Calculated properties

crystal	symmetry	case	theory	remark	result
TiCr2	Fd-3m	r2SCAN structure	LAK	-	ρ₀λ product (constant mean free path approximation) 14.0 ×10⁻¹⁶ Ω m²
cleavage of adsorbed RuO(chd) into surface-bound RuO and chd fragments on Ru(0001)	-	chd: 1,3-cyclohexadiene	r2SCAN+rVV10//rev-vdW-DF2	this method puts whole depositions too far uphill	reaction energy with each species adsorbed separately 0.21 eV
low-density amorphous structure of InGaZnO4 at 5.24 grams per cubic centimetre	-	O atom (bonded to 2 In and 1 Zn at 1.95 to 2.19 Å), no defects, quench #1	r2SCAN with semicore states	such values missed their lab check; a learned potential made the glass	nuclear quadrupole coupling constant C_Q of ¹⁷O 4.80 MHz
diamond cubic Si	-	complex formed by an O interstitial and substitutional Al, charge 0, spin 1/2, about Cs symmetry, nucleus: Si with 4 Si at 2.35 to 2.36 Å, 3.64 Å from the atom with the most spin	HSE06	this charge is never the stable one; probably depends on the cell's size; sensitive to the k-mesh; the isotropic part lacks core polarization	²⁹Si A-tensor principal component of least magnitude -12.6 MHz; ²⁹Si A-tensor principal component of second-largest magnitude -13.5 MHz; largest-magnitude principal value of the ²⁹Si hyperfine tensor -35.2 MHz
monoclinic (P21/c) Hf0.5Zr0.5O2 with Ca on 3.12% of the cation sites, compensating vacancies on 1.56% of the O sites and uncompensated vacancies on 1.56% of the O sites	-	stress-free, one quasi-random Zr16Hf15CaO62 cell	HSE06 on r2SCAN+rVV10 geometries	not checked against measurements	highest occupied state relative to that of the ferroelectric Pca2_1 phase (anion alignment) -0.51 eV; CBM relative to the polar Pca21 phase's CBM, anion-aligned -0.39 eV
ZrAl	Cmcm	Al on Zr's site paired with one Zr vacancy	r²SCAN	this method missed its lab check on diffusion in compounds; its lowest form is Al vacancy plus 2 × Al on Zr's site; uses lower magnetic states in which it wasn't relaxed	effective defect formation energy in the stoichiometric compound at 300 °C 4.00 eV
clean (111) facet of Cu	-	reaction Ru(tmm)(CO)3 → Ru(tmm)(CO)2* + CO* (Ru(tmm)(CO)3 = tricarbonyl(trimethylenemethane)ruthenium) at a full inhibitor layer of diethyl sulfide (bound by Et2S → C4H9S* + ½ H2; 2.7 per nm²), less one molecule per cell,, 1.48 nm² periodic slab, gas held at 10 Pa	transition-state theory on rev-vdW-DF2//r2SCAN+rVV10	not checked against measurements; the inhibitors move aside, over an unknown barrier; the product can fall back, so it assumes a further step that takes 1 s; with estimated vibrations	log10 of the site-normalised net rate (s⁻¹) at 150 °C, parallel reactions not considered -7.2; log10 of the site-normalised net rate (s⁻¹) at 250 °C, parallel reactions not considered -8.4; log10 of the site-normalised net rate (s⁻¹) at 350 °C, parallel reactions not considered -9.1
AlIn3As4	P-43m	H interstitial, alloy with ordered site occupancies	HSE06	a lower state may be missing	most positive stable charge 1 e; lower limit of the stable charge states -1 e
dissociation of adsorbed CCCCC into adsorbed CCCC and adsorbed C on the Si-terminated (112) surface of tetragonal WSi2	-	-	optB88-vdW//rev-vdW-DF2	the same calculation in rev-vdW-DF2 missed its lab check; the surface itself rearranges; the saddle has no imaginary mode on a rigid slab	intrinsic activation energy of the surface step, from the adsorbed reactant 1.75 eV
splitting of chemisorbed CF3CHCHC(CF3)O into adsorbed CF3CCHC(CF3)O and a hydrogen adatom on Al-terminated θ-CuAl2(001)	-	-	harmonic transition-state theory on rev-vdW-DF2	this method missed its lab check on barriers; the surface itself rearranges	base-10 logarithm of the per-site reverse rate constant in s⁻¹ at 300 °C and unit coverages 6.8
α-cristobalite SiO2(101) with 4.9 NH2 per nm²	-	band of the symmetric N-H stretch of weakly hydrogen-bonded NH2 bonded to Si (the higher in wavenumber of 2 such; 3 modes per cell) at the reacting site before the step N-H* + HfCl4 → N-HfCl3* + HCl, 1.6 nm² cell	rev-vdW-DF2	such values missed their lab check in r2SCAN+rVV10; one of several forms of this termination	intensity-weighted mean harmonic frequency 3341 1/cm
Σ3 (112)[1-10] symmetric tilt CSL boundary in CsCl-type RuAl with Ru substituted by Mo	-	Ru-site substitution at the loosest site, GB area per solute 0.87 nm²	r²SCAN	not checked against measurements; the host has moments that may be an artifact	impurity segregation energy with respect to a substitutional lattice site in bulk RuAl (negative if bound) 0.00 eV
beta-Si3N4	P63/m	interstitial Ti, charge 0, spin 1, about Ci symmetry, nucleus: N with 3 Si at 1.73 Å, 3.31 Å from the atom with the most spin, mean of 2 alike	DD-PBE0 on HSE06 geometries	this charge is never the stable one	¹⁴N isotropic hyperfine coupling constant 3.10 MHz; b(¹⁴N) in A∥ = a + 2b 0.40 MHz; quadrupolar coupling constant CQ for nitrogen-14 -2.32 MHz; net spin within the atom's Voronoi cell 0.028 electrons
wurtzite AlN with Ca on 16.7% of the cation sites and Hf on 16.7% of the cation sites	-	(0001) film at +3% biaxial strain, one quasi-random Al32Ca8Hf8N48 cell	GGA-PBEsol	not checked against measurements	longitudinal sound velocity v33^D 6.73 km s⁻¹
pristine p(2×2)-reconstructed Ge(100) with buckled dimers	-	surface Ge atom (bonded to 3 Ge, and to F of the adsorbate; 0.6 Å below the adsorbate-free surface's top heavy atom) beside reacted XeF2 (split into Xe (with no bond to the surface) and 2 × F (on Ge)), adsorbed at a surface density of 0.78 × 10¹⁴ per cm²	r2SCAN+rVV10	other products may be lower	minimum Ge–Ge bond length 2.45 Å; maximum Ge–Ge bond length 2.52 Å; Ge–F bond length to the adsorbate 1.76 Å
3C-SiC (space group F-43m) with 0.926% of the Si atoms replaced by Al (4.5×10²⁰ cm⁻³)	-	periodically doped with neutral impurities, r2SCAN cell parameters from before doping, excluding SOC	LAK on r2SCAN geometries	not checked against measurements	Fermi level position below the VBM in a rigid-band model of the undoped host with the same number of holes 0.068 eV; DOS at the Fermi level in the rigid-band approximation (undoped host, same hole density) 9.3e+21 per eV per cm³
dissociation of adsorbed MoO2 into MoO* and O* on Si-terminated t-MoSi2(112) (tetragonal)	-	-	harmonic transition-state theory on r2SCAN+rVV10//rev-vdW-DF2	the same calculation in rev-vdW-DF2 missed its lab check on barriers; a much lower path may exist	log10 of the rate constant of the forward reaction in s⁻¹ at 200 °C -1.7; log10 of the rate constant of the forward reaction in s⁻¹ at 300 °C 0.8; log10 of the rate constant of the forward reaction in s⁻¹ at 400 °C 2.6; base-10 logarithm of the per-site reverse rate constant in s⁻¹ at 300 °C and unit coverages 4.8
3C-SiC	F-43m	Nb on C's site	HSE06	a charge may not be stable	ZPL of the conduction-band-to-defect transition (initial charge state +2) 1.50 eV; Franck–Condon relaxation energy on electron trapping by the +2 charge state 0.42 eV; ⟨ħω⟩ (e⁻ capture, initial q = +2) 58 meV; lower bound on the Huang–Rhys factor S for electron capture in charge state +2 7.3; classical electron capture barrier ΔEb (initial charge +2) 0.68 eV; Eem (radiative e⁻ capture, initial charge +2) 1.07 eV
silicon–krypton neutral-atom pair in isolation	-	state: lowest found, energy reference: free atoms	scalar-relativistic ωB97M-V	not checked against measurements	energy relative to the separated atoms at R = 0.2 Å 9514.9 eV; energy relative to the separated atoms at R = 0.25 Å 5913.7 eV; energy relative to the separated atoms at R = 0.3 Å 3844.8 eV; energy relative to the separated atoms at R = 0.35 Å 2623.9 eV; energy relative to the separated atoms at R = 0.4 Å 1874.0 eV; energy relative to the separated atoms at R = 0.45 Å 1388.7 eV
the transition state of the gas-phase reaction SiCl(CH3)3 + Si(NH2)4 → Si(CH3)3(NHSi(NH2)3) + HCl	-	singlet path, step 2 of 2; second reactant: a molecular model of an amino group; surface modeled: silicon nitride	ωB97X-D3(BJ)	-	r_Si–Cl (bond cleaved in the reaction) 3.86 Å; bond order (Mayer) of the Si–Cl bond broken on going from reactants to products 0.03; r_H–N (bond cleaved in the reaction) 1.43 Å; bond order (Mayer) of the H–N bond broken on going from reactants to products 0.27; Si-N bond distance (bond that forms during the reaction) 1.78 Å; Mayer bond order of the Si–N bond formed in the reaction 0.93
interstitial F at the (131) twin boundary of C54-TiSi2	-	areal solute density 2.74 atoms/nm², lattice parameters ordered a < b < c	PBEsol + Landauer transport	the same calculation in r2SCAN missed its lab check on pure metals' clean boundaries; may not be converged	additional specific resistance due to the solute -0.030 fΩ m²; RA 1.89 fΩ m²; 1 − T̄ (T̄ = mean electron transmission probability) 54.0 %; Landauer conductance per unit area 0.2864 ×10¹⁵ S/m²
amorphous Ga2O3 (a-Ga2O3)	-	O atom (neighbours Ga at 1.83 Å (which has 4 O), Ga at 1.84 Å (4 O), Ga at 1.89 Å (3 O); 2.89 Å from the defect) at an O vacancy (charge +1; the missing O was bonded to 3 Ga; nearest metals Ga at 1.8 Å, Ga at 1.8 Å, Ga at 2.8 Å, Ga at 3.1 Å and Ga at 3.6 Å)	HSE06 on r2SCAN geometries	a learned potential made the glass; this form is never the stable one in HSE06	s contribution to the local spin moment in the PAW sphere 0.009 electrons; atomic p spin population (PAW sphere) 0.042 electrons
dissociative electron ionisation of an isolated OsOCl molecule into OsCl⁺, atomic oxygen and 2 outgoing electrons	-	-	PBE0-D3(BJ)//ωB97X-D3(BJ)	not checked against measurements	0 K thermochemical limit for the reaction 14.40 eV
WO3	P21/c	B interstitial	r²SCAN	this charge state isn't settled	Bader charge on B for defect charge state q = +2 2.42 e